DFT results

Within r²SCAN, the (10-11) surface plane of As2Ni3Zn [P6/mmm, no. 191] (treated as non-magnetic) is found to have a surface energy of 0.81 J/m².
The (01-12) surface plane of NiPd8Sr3 [R3m, no. 160] was studied in r²SCAN, where its surface energy equals 1.22 J/m².
The (10-10) surface plane of C2Os2Re2W [P6_3/mmc, no. 194] was studied in r²SCAN, where its surface energy equals 3.62 J/m².
Within r²SCAN, the (211) surface of Ti5CrIn2 [I4/mcm] is found to have a surface energy of 1.59 J/m².